DFT results

When wurtzite AlN with Zn on 8.33% of the cation sites and Zr on 8.33% of the cation sites ((0001) film at +1% biaxial strain, one quasi-random Al40Zn4Zr4N48 cell) is calculated with LDA (remark: the same calculation in r2SCAN+rVV10 missed its lab check), the k$_{t}$^2 is 13.2 %. When wurtzite Al0.83Sc0.17N with Lu on 16.7% of the cation sites (stress-free, one quasi-random Al32Sc8Lu8N48 cell) is calculated with r²SCAN (remark: the same calculation in r2SCAN+rVV10 missed its lab check), the k$_{t}$^2 is 16.4 %. When wurtzite AlN with Nd on 16.7% of the cation sites (stress-free, one quasi-random Al40Nd8N48 cell) is calculated with HSE06 (remark: the same calculation in r2SCAN+rVV10 missed its lab check), the k$_{t}$^2 is 5.4 %. We ran r2SCAN+rVV10 on wurtzite GaN with Zn on 4.17% of the cation sites and O on 4.17% of the anion sites (stress-free, one quasi-random Ga46Zn2N46O2 cell) (remark: not checked against measurements) and found that its k$_{t}$^2 is 1.7 %. We ran LDA on wurtzite GaN co-doped with Zn (4.17% of cation sites) and Ti (4.17% of cation sites) (stress-free, one quasi-random Ga44Zn2Ti2N48 cell) (remark: not checked against measurements) and found that its k$_{t}$^2 is 1.8 %. When wurtzite AlN containing 16.7 at.% scandium relative to total cations ((0001) film at -3% biaxial strain, one quasi-random Al40Sc8N48 cell) is calculated with r²SCAN (remark: the same calculation in r2SCAN+rVV10 missed its lab check), the k$_{t}$^2 is 4.0 %. When wurtzite ZnO with Sr on 16.7% of the cation sites (stress-free, one quasi-random Zn40Sr8O48 cell) is calculated with r2SCAN+rVV10 (remark: not checked against measurements), the k$_{t}$^2 is 11.1 %. We ran r²SCAN on wurtzite Zn$_{0.67}$Mg$_{0.33}$O with Na on 4.17% of the cation sites and compensating vacancies on 2.08% of the O sites (stress-free, one quasi-random Zn30Mg16Na2O47 cell) (remark: not checked against measurements) and found that its k$_{t}$^2 is 14.5 %. We ran HSE06 on wurtzite AlN with As on 4.17% of the anion sites (stress-free, Al48N46As2 cell) (remark: the same calculation in r2SCAN+rVV10 missed its lab check) and found that its k$_{t}$^2 is 5.9 %. We ran r²SCAN on wurtzite AlN co-doped with B (4.17% of cation sites) and Gd (4.17% of cation sites) (stress-free, one quasi-random Al44B2Gd2N48 cell) (remark: the same calculation in r2SCAN+rVV10 missed its lab check) and found that its k$_{t}$^2 is 6.2 %. When wurtzite GaN containing 4.17 at.% boron relative to total cations ((0001) film at -2% biaxial strain, one quasi-random Ga46B2N48 cell) is calculated with r²SCAN (remark: not checked against measurements), the k$_{t}$^2 is 0.4 %. When wurtzite GaN with Ca on 8.33% of the cation sites and Hf on 8.33% of the cation sites ((0001) film at +2% biaxial strain, one quasi-random Ga40Ca4Hf4N48 cell) is calculated with LDA (remark: not checked against measurements), the k$_{t}$^2 is 7.4 %. When cation-deficient wurtzite Ga$_{0.75}$Sc$_{0.25}$N with 4.17% of cation sites vacant to compensate O on 12.5% of anion sites (stress-free, one quasi-random Ga34Sc12N42O6 cell) is calculated with PBEsol (remark: not checked against measurements), the k$_{t}$^2 is 7.4 %. When wurtzite ZnO with Mg on 33.3% of the cation sites ((0001) film at -3% biaxial strain, one quasi-random Zn32Mg16O48 cell) is calculated with PBEsol (remark: not checked against measurements), the k$_{t}$^2 is 4.9 %. We ran r2SCAN+rVV10 on wurtzite AlN co-doped with Sr (12.5% of cation sites) and Ge (12.5% of cation sites) (stress-free, one quasi-random Al36Sr6Ge6N48 cell) (remark: this method missed its lab check) and found that its k$_{t}$^2 is 4.4 %. When wurtzite AlN containing 33.3 at.% lanthanum relative to total cations ((0001) film at -3% biaxial strain, one quasi-random Al32La16N48 cell) is calculated with LDA (remark: the same calculation in r2SCAN+rVV10 missed its lab check; functionals disagree widely), the k$_{t}$^2 is 1.1 %. When wurtzite GaN co-doped with Sr (8.33% of cation sites) and Ge (8.33% of cation sites) (stress-free, one quasi-random Ga40Sr4Ge4N48 cell) is calculated with r2SCAN+rVV10 (remark: not checked against measurements), the k$_{t}$^2 is 1.8 %. We ran LDA on wurtzite GaN with Zn on 18.8% of the cation sites and compensating vacancies on 6.25% of the N sites (stress-free, one quasi-random Ga39Zn9N45 cell) (remark: not checked against measurements; the gap is narrow, which makes responses unsure) and found that its k$_{t}$^2 is 2.2 %. We ran r2SCAN+rVV10 on wurtzite AlN with Zn on 8.33% of the cation sites and Hf on 8.33% of the cation sites ((0001) film at -2% biaxial strain, one quasi-random Al40Zn4Hf4N48 cell) (remark: this method missed its lab check) and found that its k$_{t}$^2 is 5.2 %. We ran r²SCAN on wurtzite AlN with Lu on 50% of the cation sites (stress-free, one quasi-random Al24Lu24N48 cell) (remark: the same calculation in r2SCAN+rVV10 missed its lab check) and found that its k$_{t}$^2 is 24.5 %. When GaN (wurtzite), Sc content 33.3% of all cation sites, Sc in alternate (0001) layers only (stress-free, Ga32Sc16N48 cell) is calculated with LDA (remark: not checked against measurements), the k$_{t}$^2 is 5.8 %. We ran PBEsol on wurtzite AlN with Li on 2.08% of the cation sites and Ti on 4.17% of the cation sites (stress-free, one quasi-random Al45Ti2LiN48 cell) (remark: the same calculation in r2SCAN+rVV10 missed its lab check) and found that its k$_{t}$^2 is 8.9 %. We ran r²SCAN on wurtzite GaN with Be on 25% of the cation sites and Si on 25% of the cation sites (stress-free, one quasi-random Ga24Be12Si12N48 cell) (remark: not checked against measurements) and found that its k$_{t}$^2 is 0.5 %. We ran r²SCAN on wurtzite GaN containing 33.3 at.% indium relative to total cations ((0001) film at -3% biaxial strain, one quasi-random Ga32In16N48 cell) (remark: not checked against measurements) and found that its k$_{t}$^2 is 0.8 %. When wurtzite AlN containing 41.7 at.% scandium relative to total cations (stress-free, one quasi-random Al28Sc20N48 cell) is calculated with HSE06 (remark: the same calculation in r2SCAN+rVV10 missed its lab check; functionals disagree widely), the k$_{t}$^2 is 28.4 %. When wurtzite AlN co-doped with Ca (4.17% of cation sites) and Si (4.17% of cation sites) (stress-free, one quasi-random Al44Ca2Si2N48 cell) is calculated with LDA (remark: the same calculation in r2SCAN+rVV10 missed its lab check), the k$_{t}$^2 is 8.0 %. We ran LDA on wurtzite AlN co-doped with Zn (4.17% of cation sites) and Ge (4.17% of cation sites) (stress-free, one quasi-random Al44Zn2Ge2N48 cell) (remark: the same calculation in r2SCAN+rVV10 missed its lab check) and found that its k$_{t}$^2 is 7.1 %. When wurtzite AlN co-doped with Sr (4.17% of cation sites) and Sn (4.17% of cation sites) (stress-free, one quasi-random Al44Sr2Sn2N48 cell) is calculated with r2SCAN+rVV10 (remark: this method missed its lab check), the k$_{t}$^2 is 7.0 %. When wurtzite GaN with Ca on 16.7% of the cation sites and Ti on 16.7% of the cation sites ((0001) film at 0% biaxial strain, one quasi-random Ga32Ca8Ti8N48 cell) is calculated with r2SCAN+rVV10 (remark: not checked against measurements), the k$_{t}$^2 is 4.4 %. When wurtzite Al$_{0.75}$Sc$_{0.25}$N containing 25 at.% gallium relative to total cations (stress-free, one quasi-random Al24Sc12Ga12N48 cell) is calculated with HSE06 (remark: the same calculation in r2SCAN+rVV10 missed its lab check), the k$_{t}$^2 is 11.7 %.